{"formula": "PbMgAsO4F", "sg": "C2/c", "xc": "PBEsol", "E_form [eV atom⁻¹]": -1.94}
{"formula": "Hf2Te3", "sg": "P21/m", "xc": "LDA", "remark": "doubtful: it includes the strain energy of another functional's geometry", "E_form [eV atom⁻¹]": -0.77}
{"formula": "AuIn₃Sr₄N₄", "sg": "I4mm", "xc": "vdW-DF-C09", "remark": "doubtful: it includes the strain energy of another functional's geometry", "E_form [eV atom⁻¹]": -0.74}
{"formula": "Zn2Sn2P3Sb", "sg": "C2", "xc": "r2SCAN", "E_form [eV atom⁻¹]": -0.20}
{"formula": "Pd5AuInSb", "sg": "Amm2", "xc": "HSE06", "E_form [eV atom⁻¹]": -0.53}
{"formula": "PdNi4", "sg": "I4/m", "xc": "HSE06", "remark": "doubtful: it includes the strain energy of another functional's geometry", "E_form [eV atom⁻¹]": -0.11}
{"formula": "TaMo2C", "sg": "P63/mmc", "xc": "PBEsol", "E_form [eV atom⁻¹]": -0.06}
{"formula": "FeZr₂Si₂", "sg": "P4/mbm", "xc": "HSE06", "remark": "doubtful: it includes the strain energy of another functional's geometry", "E_form [eV atom⁻¹]": -0.52}
{"formula": "Ag₃Ba₂Se₂S₂", "sg": "I4/mmm", "xc": "PBEsol", "E_form [eV atom⁻¹]": -0.96}
{"formula": "CaPt2Ga2", "sg": "I4/mmm", "xc": "r2SCAN+rVV10", "E_form [eV atom⁻¹]": -0.88}
{"formula": "TaZrHfSe₆", "sg": "R3", "xc": "r2SCAN+rVV10", "remark": "doubtful: it includes the strain energy of another functional's geometry", "E_form [eV atom⁻¹]": -1.31}
{"formula": "PtTi₄Zr", "sg": "Cmmm", "xc": "r2SCAN", "E_form [eV atom⁻¹]": -0.37}
{"formula": "InPtCe", "sg": "P-62m", "xc": "PBEsol", "E_form [eV atom⁻¹]": -0.89}
{"formula": "CoNiGe", "sg": "P-62m", "xc": "r2SCAN+rVV10", "remark": "doubtful: it includes the strain energy of another functional's geometry", "E_form [eV atom⁻¹]": -0.05}
{"formula": "MoHfV₂O₈", "sg": "Cmm2", "xc": "HSE06", "remark": "doubtful: it includes the strain energy of another functional's geometry", "E_form [eV atom⁻¹]": -2.60}
{"formula": "CdPd₃", "sg": "P6₃/mmc", "xc": "HSE06", "E_form [eV atom⁻¹]": -0.38}
{"formula": "Ag₄PdMg₅", "sg": "P4/mmm", "xc": "PET-MAD-S 1.6 (machine-learned potential)", "E_form [eV atom⁻¹]": -0.32}
{"formula": "RuNaO₃", "sg": "C2/m", "xc": "vdW-DF2", "remark": "doubtful: it includes the strain energy of another functional's geometry", "E_form [eV atom⁻¹]": -1.44}
{"formula": "Al₃Ti₂Hf₄C₃", "sg": "C2/c", "xc": "PBEsol", "E_form [eV atom⁻¹]": -0.74}
{"formula": "CoPt2Cu4", "sg": "P1", "xc": "r2SCAN", "remark": "doubtful: it includes the strain energy of another functional's geometry", "E_form [eV atom⁻¹]": -0.06}
{"formula": "Al₂PbSrO₆", "sg": "Fm-3m", "xc": "MACE-MPA-0 (machine-learned potential)", "E_form [eV atom⁻¹]": -2.39}
{"formula": "MoScB₂", "sg": "Amm2", "xc": "HSE06", "remark": "doubtful: it includes the strain energy of another functional's geometry", "E_form [eV atom⁻¹]": -0.65}
{"formula": "Pd₄Cu₄Fe", "sg": "I4/mmm", "xc": "r2SCAN", "E_form [eV atom⁻¹]": -0.11}
{"formula": "Sn2Te3", "sg": "R-3m", "xc": "r2SCAN+rVV10+SOC", "E_form [eV atom⁻¹]": -0.23}
{"formula": "Nb₂HfTe₆", "sg": "C2/m", "case": "2D slab, number of layers: 1", "xc": "LDA", "remark": "doubtful: it includes the strain energy of another functional's geometry", "E_form [eV atom⁻¹]": -0.46}
{"formula": "Mg2VI6", "sg": "C2/m", "xc": "MACE-MPA-0+D3(BJ) (machine-learned potential)", "E_form [eV atom⁻¹]": -1.17}
{"formula": "Ti₂Sr₃O₆", "sg": "I4/mmm", "xc": "PBEsol", "E_form [eV atom⁻¹]": -2.99}
{"formula": "BaN₃Cl", "sg": "P2₁/m", "xc": "r2SCAN", "E_form [eV atom⁻¹]": -1.08}
{"formula": "MgHg4STe4", "sg": "I-4m2", "xc": "PBEsol", "E_form [eV atom⁻¹]": -0.27}
{"formula": "Mo₅NbTi₂", "sg": "I4/mmm", "xc": "LDA", "remark": "doubtful: it includes the strain energy of another functional's geometry", "E_form [eV atom⁻¹]": -0.11}
{"formula": "SnGeSeTe", "sg": "Cc", "xc": "PBEsol", "E_form [eV atom⁻¹]": -0.24}
{"formula": "In2Sb2Se3Te3", "sg": "P1", "xc": "SevenNet-l3i5 (machine-learned potential)", "remark": "doubtful: it includes the strain energy of another functional's geometry", "E_form [eV atom⁻¹]": -0.29}